At the LDA (VWN) level, an As substitutional on S (next to 3 V) in hexagonal WVS4 (No. 187) (25% As substitution) shows a density of states within about 0.4 eV of the Fermi level of 0.445 states/eV per atom, a spin polarisation near the Fermi level of 7.89 %, a net spin moment of the cell of 0.237 μB and a largest spin moment on one atom of 0.203 μB.
At the LAK level, tetragonal ScHfAg2 (No. 123) shows a density of states within about 0.4 eV of the Fermi level of 0.955 states/eV per atom.
According to DFT (PBE), monoclinic Ta5NbC6 (No. 10) has a density of states within about 0.4 eV of the Fermi level of 0.317 states/eV per atom.
According to PBE+D3(BJ), a Se substitutional on S (next to 3 Ti) in hexagonal TiMoS4 (No. 187) (substitution level 1/16) (remark: doubtful) has a density of states within about 0.4 eV of the Fermi level of 0.218 states/eV per atom.